{"compound": "Na8(O2)(OH)6", "space_group": "P-1", "method": "r2SCAN+rVV10", "mean atomic volume [Å3/atom]": 10.5}
{"compound": "monoclinic Ga2In4O9", "space_group": "No. 12", "method": "HSE06", "net spin moment [Bohr magnetons per atom]": 0.00}
{"compound": "monoclinic Cs6Ge8K6O45Si4Ta6", "space_group": "No. 5", "method": "HSE06", "theoretical band-gap energy [eV]": 5.34}
{"compound": "Ti3N4", "space_group": "C2/m", "system": "interstitial H", "method": "r²SCAN", "V(host + one H atom) − V(host) [Å3]": 0.1, "net spin moment change of the simulation cell after inserting one hydrogen atom [Bohr magnetons]": 0.00}
{"compound": "monoclinic Bi2O8Se2", "space_group": "No. 14", "method": "HSE06+D3", "mean atomic volume [Å3/atom]": 14.2}
{"compound": "rhombohedral Li4S5Zn3", "space_group": "No. 160", "system": "(11-26) surface", "method": "r²SCAN", "specific surface energy [J m-2]": 0.64}
{"compound": "Sc7W3O20", "space_group": "Cmmm", "method": "r2SCAN+U", "modulus of rigidity [GPa]": 92, "Young's modulus (Y) [GPa]": 238}
{"compound": "monoclinic Al13Ca3Gd9N4O44Si7", "space_group": "No. 5", "method": "HSE06", "theoretical band-gap energy [eV]": 4.64}
{"compound": "W4CoIr3", "space_group": "Pmm2", "system": "compare: mixture", "method": "BEEF-vdW against the same mixture relaxed again", "formation energy from competing phases (BEEF-vdW) [meV atom⁻¹]": 38}
{"compound": "monoclinic Cs2W2O7 (cesium ditungstate)", "space_group": "No. 14", "method": "r2SCAN+U+rVV10", "mean atomic volume [Å3/atom]": 16.6}
{"compound": "rhombohedral BiPSn13Te13", "space_group": "No. 146", "method": "HSEsol", "net spin moment [Bohr magnetons per atom]": 0.00}
{"compound": "Sr4GdSn11O16", "space_group": "P1", "method": "r²SCAN", "mean atomic volume [Å3/atom]": 18.6}
{"compound": "monoclinic Ca3O9Sc4", "space_group": "No. 12", "method": "HSE06", "mean atomic volume [Å3/atom]": 12.1}
{"compound": "monoclinic CuLiO2", "space_group": "No. 14", "method": "r²SCAN", "formation energy from the elements [eV/atom]": -1.28}
{"compound": "orthorhombic InLi5Te3", "space_group": "No. 63", "method": "r2SCAN+rVV10", "net spin moment [Bohr magnetons per atom]": 0.00}
{"compound": "monoclinic Cu6Ga4LaO24Rh4Y", "space_group": "No. 10", "method": "r²SCAN", "net spin moment [Bohr magnetons per atom]": 0.00}
{"compound": "triclinic Al16Cu16GeS15Te16", "space_group": "No. 1", "method": "B3LYP", "theoretical SOC-corrected band gap [eV]": 1.40, "D_calc [g/cm3]": 4.33, "energy above the lowest-energy combination of other phases [meV atom⁻¹]": 70}
{"compound": "hexagonal Rb2Sc6Te9", "space_group": "No. 189", "system": "(0001) surface", "method": "r2SCAN+rVV10", "specific surface energy [J m-2]": 0.32}
{"compound": "monoclinic PtSe4", "space_group": "No. 14", "method": "rev-vdW-DF2", "D_calc [g/cm3]": 7.58, "energy above the lowest-energy combination of other phases [meV atom⁻¹]": 63, "N(EF) [per eV per atom]": 0.22}
{"compound": "monoclinic CdNTi2", "space_group": "No. 12", "system": "(001) surface, slab: large", "method": "RPBE", "CO adsorption energy using the revised PBE functional of Hammer, Hansen and Nørskov [eV]": -0.01}
{"compound": "orthorhombic B4Co2Y", "space_group": "No. 71", "method": "r²SCAN", "mean atomic volume [Å3/atom]": 9.8}
{"compound": "rhombohedral Ti2(OH)2C", "space_group": "No. 166", "system": "(0001) surface", "method": "r2SCAN+D4", "specific surface energy [J m-2]": 0.27}
{"compound": "cubic Cu2Lu3NZn", "space_group": "No. 227", "system": "He at an interstitial site", "method": "r²SCAN", "E_bind (single He interstitial) [eV]": -1.71, "V(host + one He atom) − V(host) [Å3]": 2.4, "net spin moment change of the simulation cell after inserting one helium atom [Bohr magnetons]": 0.00}
{"compound": "cubic As26Ga26SbTl", "space_group": "No. 216", "method": "GGA-PBEsol", "net spin moment [Bohr magnetons per atom]": 0.00}